{"formula": "Li6MgTe4", "sg": "P-4m2", "case": "H interstitial defect", "xc": "r²SCAN", "binding energy Eb of one inserted H atom [eV]": -1.84, "relaxation volume Ω_rel of an interstitial hydrogen atom [Å3]": 3.6, "Δμ_tot of the cell upon incorporation of a single H atom [μ_B]": 1}
{"formula": "Al2AsP", "sg": "I-42d", "case": "H interstitial defect", "xc": "r²SCAN+rVV10", "binding energy Eb of one inserted H atom [eV]": -1.92, "relaxation volume Ω_rel of an interstitial hydrogen atom [Å3]": 1.8, "Δμ_tot of the cell upon incorporation of a single H atom [μ_B]": 1}
{"formula": "Li2InTe2", "sg": "P-3m1", "case": "interstitial H", "xc": "r²SCAN", "binding energy Eb of one inserted H atom [eV]": -0.69, "relaxation volume Ω_rel of an interstitial hydrogen atom [Å3]": 20.9, "Δμ_tot of the cell upon incorporation of a single H atom [μ_B]": 0.00}
{"formula": "Lu5Pd2Au", "sg": "P4/ncc", "case": "interstitial H", "xc": "r²SCAN", "binding energy Eb of one inserted H atom [eV]": 1.22, "relaxation volume Ω_rel of an interstitial hydrogen atom [Å3]": 0.2, "Δμ_tot of the cell upon incorporation of a single H atom [μ_B]": 0.00}
{"formula": "Re2Al", "sg": "I4/mmm", "case": "interstitial H", "xc": "r²SCAN", "binding energy Eb of one inserted H atom [eV]": -0.71, "relaxation volume Ω_rel of an interstitial hydrogen atom [Å3]": 3.0, "Δμ_tot of the cell upon incorporation of a single H atom [μ_B]": 0.00}
{"formula": "Ni2GeSi3", "sg": "P-4m2", "case": "interstitial H", "xc": "r²SCAN", "binding energy Eb of one inserted H atom [eV]": -1.51, "relaxation volume Ω_rel of an interstitial hydrogen atom [Å3]": 7.4, "Δμ_tot of the cell upon incorporation of a single H atom [μ_B]": 0.00}
{"formula": "Ca3Pd15Bi2", "sg": "P6_3/mmc", "case": "H interstitial defect", "xc": "BEEF-vdW", "binding energy Eb of one inserted H atom [eV]": 0.50, "relaxation volume Ω_rel of an interstitial hydrogen atom [Å3]": 2.8, "Δμ_tot of the cell upon incorporation of a single H atom [μ_B]": 0.00}
{"formula": "Mn20Co59", "sg": "I-4", "case": "H interstitial defect", "xc": "r²SCAN", "binding energy Eb of one inserted H atom [eV]": 0.13, "relaxation volume Ω_rel of an interstitial hydrogen atom [Å3]": 1.6, "Δμ_tot of the cell upon incorporation of a single H atom [μ_B]": -0.12, "loss of net moment upon insertion of a single hydrogen atom [μ_B]": 0.12}